4H-SiC (space group P63mc), interstitial N, 4H polytype, charge +2, spin 1/2, about Cs symmetry, nucleus: Si with 3 C at 1.83 to 1.86 Å and 1 N at 1.84 Å, 1.84 Å from the atom with the most spin, mean of 2 alike; DD-PBE0 on HSE06 geometries (remark: the isotropic part lacks core polarization); isotropic ²⁹Si hyperfine parameter A_iso: 9.29 MHz; anisotropic ²⁹Si hyperfine constant b (A∥ = a + 2b): -0.35 MHz
quartz (SiO2) (space group No. 154), oxygen-site nitrogen neighboring silicon-site magnesium, charge 0, spin 1/2, about C1 symmetry, nucleus: Si with 4 O at 1.60 to 1.71 Å, 2.87 Å from the atom with the most spin; DD-PBE0 on HSE06 geometries (remark: the isotropic part lacks core polarization); isotropic ²⁹Si hyperfine parameter A_iso: -3.00 MHz; anisotropic ²⁹Si hyperfine constant b (A∥ = a + 2b): -1.97 MHz
zinc-blende Si0.5Ge0.5 (space group No. 216), germanium monovacancy, an ordered alloy, charge -1, spin 1/2, about Cs symmetry, nucleus: Si with 4 Ge at 2.40 Å, 4.1 Å from the atom with the most spin, mean of 2 alike; PBEsol on HSE06 geometries (remark: a lower, rearranged state exists; the state is in doubt; the ground state is unsure; the isotropic part lacks core polarization); isotropic ²⁹Si hyperfine parameter A_iso: -11.9 MHz; anisotropic ²⁹Si hyperfine constant b (A∥ = a + 2b): -2.53 MHz
diamond cubic Si (space group Fd-3m), interstitial Ca, charge +1, spin 1/2, about C3v symmetry, nucleus: Si with 4 Si at 2.35 to 2.36 Å, 5.98 Å from the atom with the most spin, mean of 3 alike; HSE (remark: probably depends on the cell's size; the isotropic part lacks core polarization); isotropic ²⁹Si hyperfine parameter A_iso: -24.7 MHz; anisotropic ²⁹Si hyperfine constant b (A∥ = a + 2b): -0.35 MHz
β-Si3N4, nitrogen antisite on the silicon site, charge -2, spin 1/2, about C1 symmetry, nucleus: Si with 4 N at 1.72 to 1.77 Å, 2.8 Å from the atom with the most spin; PBEsol on HSE06 geometries (remark: the isotropic part lacks core polarization); isotropic ²⁹Si hyperfine parameter A_iso: -9.37 MHz; anisotropic ²⁹Si hyperfine constant b (A∥ = a + 2b): -2.61 MHz
Si2N2O (space group Cmc21), F on O's site next to a vacancy of Si, charge -1, spin 1, about C1 symmetry, nucleus: Si with 1 O at 1.63 Å and 3 N at 1.69 to 1.74 Å, 1.69 Å from the atom with the most spin; PBEsol on HSE06 geometries (remark: the isotropic part lacks core polarization); isotropic ²⁹Si hyperfine parameter A_iso: 11.1 MHz; anisotropic ²⁹Si hyperfine constant b (A∥ = a + 2b): -1.09 MHz
α-Al2O3 (space group R-3c), Si on Al's site, charge 0, spin 1/2, about C3 symmetry, nucleus: Si with 3 O at 1.73 Å, part of the defect and with the most spin; HSE (remark: this charge is never the stable one; the isotropic part lacks core polarization); isotropic ²⁹Si hyperfine parameter A_iso: -2626 MHz; anisotropic ²⁹Si hyperfine constant b (A∥ = a + 2b): -44.9 MHz